Q: What does r2SCAN + T-matrix and Boltzmann transport give for a Pt-for-Si substitution in zinc-blende Ge0.5Si0.5 (BTE-RTA at 300 K, ordered configuration, neutral defect density 1 × 10^20 cm^-3) (remark: this method missed its lab check; may not be converged in the phonon mesh; rough, as its electronic state depends on the k-points; the real, disordered material conducts heat much less well; rough, as an atom is too loosely held to be harmonic)?
A: The cut-off frequency below which phonon modes account for 50% of the lattice heat conduction is 3.5 THz and the phonon MFP at 50% thermal conductivity accumulation is 27 nm.

Task: estimate the PBEsol ΔSCF on r2SCAN+rVV10 geometries result for an O atom (in CH3O3S; bonded to S; accepting an H bond from O) of reacted MeSO3H (split into CH3O3S (on Mo) and H (on O)) on Mo(110)-(2×1) with 0.5 ML of O in threefold hollow sites (surface coverage 0.89 nm⁻²) (remark: not checked against measurements; other products may be lower).
Answer: core-level O 1s binding-energy shift (relative to O bonded to S in gaseous MeSO3H, after adding the adsorbate-free surface's work function) -0.91 eV

Q: What does r2SCAN give for a Ga atom (bonded to 4 O; 3.60 Å from the defect) at an O vacancy holding one H (charge +1; as H on metal; the missing O was bonded to 1 In and 3 Zn; nearest metals Zn at 1.8 Å, In at 2.1 Å, Zn at 2.3 Å, Zn at 2.5 Å and Zn at 3.6 Å) in amorphous indium gallium zinc oxide with an atomic ratio of In:Ga:Zn = 1:1:2 (remark: such values missed their lab check; a learned potential made the glass; the sign means little, as η is near 1)?
A: The C_Q(⁷¹Ga) is 17.3 MHz and the η (EFG) is 0.99.

Task: estimate the LAK on r2SCAN+rVV10 geometries result for 2H-WSe2:N (P63/mmc, [N] = 6.7×10²⁰ cm⁻³, 2.08% of Se sites) (periodically doped bulk layered solid, neutral dopants, cell held at the pristine r2SCAN+rVV10 size and shape, no spin-orbit interaction) (remark: not checked against measurements; its carriers are neither clearly free nor bound).
Answer: doping-induced shift ΔE of the lowest sublevel of the split CB edge for minority-spin electrons 0.033 eV, spectral weight of the lowest component of the split conduction band minimum in the minority-spin channel 62 %, doping-induced energy shift of the second-lowest CBM sublevel, minority spin 0.117 eV, minority-spin spectral weight of the second-lowest CBM sublevel 20 %, shift on doping of the third-lowest level into which the conduction band edge splits (minority spin) 0.274 eV and spectral weight of the third-lowest level into which the conduction band edge splits (minority spin) 11 %

Q: What does LAK on r2SCAN geometries give for an O atom (bonded to 3 Ga and 1 Zn; 3.53 Å from the defect) at interstitial H (charge -1; as a hydroxyl; nearest metals Zn at 2.6 Å, Ga at 2.6 Å, Ga at 2.7 Å, In at 3.3 Å and In at 3.3 Å) in amorphous In-Ga-Zn oxide (In:Ga:Zn = 1:3:2) (remark: such values missed their lab check; a learned potential made the glass; metals trap two of the electrons, and in HSE06 such forms are almost never as stable as charge +1)?
A: The ¹⁷O quadrupolar coupling constant C_Q is -1.97 MHz.

Task: estimate the RPBE result for interstitial F at the coincidence interface of C54 TiSi2(001) with Ru(0001) (interface of 1:3 surface cells with one solute atom in each 0.79 nm², lattices rotated 29.9° relative to each other, Ru strain components 2% and 1.4%, shortest cell edge a and longest c) (remark: not checked against measurements; an idealized interface, with no sites tried inside the Ru).
Answer: segregation energy for the energetically preferred site, interstitial solute in bulk TiSi2 as reference (negative = stable segregation) -0.49 eV

Task: estimate the r2SCAN+rVV10 result for GaMe3 adsorbed on a free monolayer of MoS2 (adsorbed without dissociation, 0.72/nm²).
Answer: net Bader charge of the adsorbate -0.02 e and shift in the local vacuum level above the surface upon adsorption 0.09 eV

Q: What does harmonic transition-state theory on r2SCAN+rVV10//rev-vdW-DF2 give for the reaction NbCp2* → Nb(Cp)* + (Cp)* on Si-terminated NbSi2(10-12) (remark: the same calculation in rev-vdW-DF2 missed its lab check on barriers)?
A: The log10 kf(200 °C) in s⁻¹ is 10.6, the log10 kf(300 °C) in s⁻¹ is 11.1, the log10 kf(400 °C) in s⁻¹ is 11.4 and the log10 of the reverse rate constant in s⁻¹ at 300 °C, per site at unit coverages is 0.6.

Task: estimate the r2SCAN+rVV10//rev-vdW-DF2 result for the elementary step cyclo[C(CC)CCC(CH)CHCH]* + O* -> cyclo[C(C)CCC(CC)CHCH]* + OH* on the Ru(10-15) surface (remark: not checked against measurements).
Answer: energy of reaction with all species adsorbed separately 0.54 eV

Task: estimate the PBEsol result for interfacial Ru at coincident Mo(001)/TiN(001) (one impurity atom per 0.79 nm², near-coincidence match of 8:9 surface cells, in-plane rotation 45°, misfit accommodated by straining TiN -0.7% and -0.7%) (remark: the same calculation in r2SCAN missed its lab check; an idealized interface, with no sites tried inside the TiN).
Answer: solute-induced change in the work of separation per solute atom in the Rice-Wang model, solute on the TiN side after fracture (negative = embrittling) 4.54 eV

Q: What does rev-vdW-DF2//r2SCAN+rVV10 give for the etch step *WCl4 + *Cl → WCl5(g) (the W is an adatom, and takes Cl from the terrace) on W(110) bearing 3.5 terrace Cl per nm² (in-plane supercell area: 1.13 nm2) (remark: not checked against measurements; the open-shell product is less sure)?
A: The overall barrier including desorption (largest rise from any state to a later one) is 6.41 eV.

Q: What does rev-vdW-DF2 give for an ordered monolayer of the carboxylic acid C7H6O2 (R-COOH → RCOO* + H*, R = phenyl, H* on a surface anion) on clean (001) surface of monoclinic HfO2 (surface density 3.79 molecules per nm², 2 in each cell) (remark: this kind of calculation missed its lab check; such changes were mostly too negative; includes a rearrangement of the surface)?
A: The surface-dipole contribution to the work function change on coating (vacuum-level step, no band bending) is -2.29 eV.

Q: What does HSE06 give for an oxygen divacancy in MgO (charge +1, spin 1/2, about D2h symmetry, nucleus: O with 6 Mg at 2.09 to 2.13 Å, 2.09 Å from the atom with the most spin, mean of 2 alike)?
A: The ¹⁷O A_iso is -11.7 MHz, the axial component of the ¹⁷O hyperfine tensor, (A∥ − A_iso)/2 is -2.37 MHz, the ¹⁷O nuclear quadrupole coupling e²Qq/h is -0.41 MHz, the quadrupole asymmetry parameter is 0.79, the atomic spin population (Voronoi partitioning) is 0.016 electrons and the local s-channel spin population (PAW-sphere projection) is 0.001 electrons.

Q: What does HSE06 give for Pd on Se's site in free-standing monolayer 2H-WSe2 (remark: a hybrid suits the metal reservoir poorly; a lower bound, as the guest's own compounds aren't counted; not checked against measurements)?
A: The E_form of the neutral defect, W-rich, Pd reference: fcc bulk is 1.30 eV and the E_form of the neutral defect, Se-rich, Pd reference: fcc bulk is 2.27 eV.

Task: estimate the ωB97M-V//ωB97X-D3(BJ) result for the gas-phase dissociation Ni(acac)2⁻ → Ni(acac)⁻ + acac (acac: acetylacetonato) (remark: not checked against measurements; the double hybrid and the other functionals disagree).
Answer: reaction energy for dissociation at 0 K 4.46 eV

Q: What does r2SCAN+rVV10 on rev-vdW-DF2 geometries give for an ordered monolayer of the thiol C12H26S (R-SH → RS* + H*, R = dodecyl, H* on a surface anion) on clean anatase TiO2(101) surface (surface density 3.45 molecules per nm², 2 in each cell) (remark: not checked against measurements; protons moved, so the layer isn't quite the equation's product)?
A: The ΔE_rxn per molecule (vs uncoated surface + gas, negative if favourable) is -1.75 eV.

Task: estimate the r2SCAN+rVV10 result for tricarbonyl(cycloheptatriene)molybdenum adsorbed on a full inhibitor layer of butanal (bound by butanal → C4H8O*; 0.9 per nm²) on non-crystalline Si3N4 with 4.3 surface NH2 and 4.3 surface NH per square nanometer (1.16 nm² periodic slab model) (remark: not checked against measurements; one patch of a glass that a learned potential made; the slab has a lower form).
Answer: energy of molecular adsorption, with negative values meaning bound -0.92 eV

Task: estimate the r2SCAN ΔSCF on r2SCAN+rVV10 geometries result for a surface Al atom (bonded to 3 O, and to P of the adsorbate; 0.3 Å above the adsorbate-free surface's top heavy atom) beside intact adsorbed PH3 on pristine (0001) facet of α-phase Al2O3 (surface coverage 0.73 nm⁻²) (remark: its lab check passed, but had no case like this; its calibration, in a metal, may not carry over).
Answer: EB(Al 2p3/2) (adsorbate-free surface E_vac = 0, calibrated to one experimental line) 78.45 eV

Q: What does B2GP-PLYP-D3(BJ)//ωB97X-D3(BJ) give for the reaction H2CN(g) → HCN(g) + H(g) (parent molecule: methaniminyl radical) (remark: not checked against measurements)?
A: The ΔE_diss(0 K) is 1.01 eV.

Task: estimate the transition-state theory on rev-vdW-DF2//r2SCAN+rVV10 result for the reaction O-H* + HfCl4 → O-HfCl3* + HCl at a full inhibitor layer of butanoic acid (bound by nPrCOOH + OH* → C4H7O2* + H2O; 3.4 per nm²) on a-SiO2 with an OH site density of 4.1 sites/nm² (1.45 nm² periodic slab, gas held at 10 Pa) (remark: not checked against measurements; from a constrained structure, not a true saddle; one patch of a glass that a learned potential made; the slab has a lower form; with estimated vibrations).
Answer: common logarithm of the forward reaction rate coefficient (per second, from the adsorbed state) at 250 °C -5.9

Q: What does HSE06 on r2SCAN geometries give for the metal atom (of those within 4 Å) whose 1s level changes most at an O vacancy (charge +2) in a-InGaZnO4 at a low density of 5.53 g/cm³ (remark: such values missed their lab check; a learned potential made the glass; some sites include a lasting rearrangement of the glass)?
A: The largest magnitude of the ⁷¹Ga quadrupole coupling constant C_Q over 10 sites where the metal is Ga is 66.7 MHz and the standard deviation (1σ) of the magnitude of the ⁷¹Ga quadrupolar coupling constant C_Q over 10 sites where that atom is Ga is 18.8 MHz.

Task: estimate the harmonic transition-state theory on r2SCAN+rVV10//rev-vdW-DF2 result for the reaction Hf(NH2)I4* → Hf(NH)I4* + H* on Hf/N-terminated HfN(100) (remark: the same calculation in rev-vdW-DF2 missed its lab check on barriers; the program warned about an electronic state).
Answer: log10 kf(200 °C) in s⁻¹ 0.0, log10 kf(300 °C) in s⁻¹ 2.3, log10 kf(400 °C) in s⁻¹ 3.8 and log10 of the reverse rate constant in s⁻¹ at 300 °C, per site at unit coverages -3.7

Q: What does r2SCAN+rVV10 give for Al-doped, O-deficient tetragonal ZrO2 (P42/nmc) with Al on 6.25% of cation sites and compensating vacancies on 1.56% of O sites (lattice-matched to the polar phase's (001) plane under 0% biaxial strain, own minimum-energy orientation, cation disorder from a single Zr30Al2O63 SQS) (remark: this method missed its lab check)?
A: The one third of the trace of the static dielectric tensor at fixed strain is 42.2, the out-of-plane static dielectric constant (constant strain, c axis in plane) is 52.3, the minimum principal value of the static relative permittivity tensor at fixed strain is 18.9, the intermediate principal value of the clamped static dielectric tensor is 48.9 and the largest principal static dielectric constant at fixed strain is 58.9.

Task: estimate the PBEsol result for ZnO (wurtzite), Ca content 8.33% of cation sites ((0001)-oriented film at 0% biaxial strain, single Zn44Ca4O48 special quasirandom structure) (remark: not checked against measurements).
Answer: √(C33^D/ρ) 6.13 km/s

Q: What does B2GP-PLYP-D3(BJ)//ωB97X-D3(BJ) give for the gas-phase dissociative ionization e⁻ + VO(OiPr)3 → V(OiPr)3⁺ + O + 2 e⁻ (remark: not checked against measurements)?
A: The thermochemical reaction threshold ΔE(0 K) is 12.94 eV.

Task: estimate the PBEsol result for Mg/Si co-substituted wurtzite Al0.75Sc0.25N with cation-site fractions of 8.33% Mg and 8.33% Si (zero stress, one Al28Sc12Si4Mg4N48 special quasirandom structure (SQS), single-domain) (remark: the same calculation in r2SCAN+rVV10 missed its lab check).
Answer: piezoelectric coefficient d33 19.3 pm/V, piezoelectric coefficient d31 -7.1 pm/V, piezoelectric coefficient d15 -3.1 pm/V and effective thin-film piezoelectric constant d33,f, clamped in plane, along c 11.18 pm/V

Task: estimate the rev-vdW-DF2 result for SiFI3 adsorbed on tetragonal MoSi2(110) with mixed Mo/Si termination.
Answer: ΔE_ZPE,ads 0 eV, net Bader charge of the adsorbate -0.60 e, ΔΦ_ads at an area of 1.25 nm² per adsorbate 0.46 eV and highest harmonic vibrational frequency of the adsorbate 769 cm^-1

Q: What does DD-r2SCAN give for Mo on Si's site in diamond cubic Si (Fd-3m) (net spin 2 μB at charge 0 and 1 μB at charge -1) (remark: such barriers missed their lab check, and real ones can be far lower)?
A: The classical electron capture barrier at charge 0 from the configuration coordinate diagram is 0.00 eV and the Marcus barrier for electron capture in charge state 0 is 0.00 eV.

Q: What does HSE06 ΔSCF on r2SCAN geometries give for an In atom (neighbours O at 2.06, 2.08, 2.08, 2.19 and 2.52 Å; nearest metal In at 3.01 Å; 2.3 Å from the defect) at an O vacancy (charge +2; the missing O was bonded to 1 In and 3 Zn; nearest metals Zn at 2.2 Å, In at 2.3 Å, Zn at 2.5 Å, Zn at 2.5 Å and Zn at 3.4 Å) in amorphous indium gallium zinc oxide with an atomic ratio of In:Ga:Zn = 3:1:2 (remark: not checked against measurements; a learned potential made the glass; without the cell's charged background, about 0.2 eV higher per unit of positive charge)?
A: The In 3d binding energy relative to the average for indium in the defect-free film is 0.79 eV.

Q: What does RPBE on r2SCAN+rVV10 geometries give for one Re atom on unsupported monolayer h-BN with one missing B atom (remark: the same calculation in r2SCAN+rVV10 missed its lab check)?
A: The energy change from an adatom on the pristine sheet to the most stable site is -8.47 eV and the energy difference between the penetration transition state and an adatom on the pristine sheet, positive if the transition state is higher is -7.16 eV.

Q: What does DD-RSH-CAM give for the Mn interstitial in ZrO2 (No. 137) (remark: this charge state isn't settled)?
A: The minimum Mn–O interatomic distance in charge state +7 is 1.80 Å, the minimum Mn–O interatomic distance in charge state +6 is 1.81 Å, the minimum Mn–O interatomic distance in charge state +4 is 1.83 Å, the minimum Mn–O interatomic distance in charge state +3 is 1.84 Å, the minimum Mn–O interatomic distance in charge state +2 is 2.08 Å and the minimum Mn–O interatomic distance in charge state +1 is 2.14 Å.

Q: What does harmonic transition-state theory on RPBE//rev-vdW-DF2 give for the reaction NH3* + F* → NH2* + HF* on Al/Rh-terminated RhAl(110) (remark: a lower minimum lies just before the saddle)?
A: The base-10 logarithm of the per-site forward rate constant in s⁻¹ at 200 °C and unit coverages is -0.3, the base-10 logarithm of the per-site forward rate constant in s⁻¹ at 300 °C and unit coverages is 1.7 and the base-10 logarithm of the per-site forward rate constant in s⁻¹ at 400 °C and unit coverages is 3.1.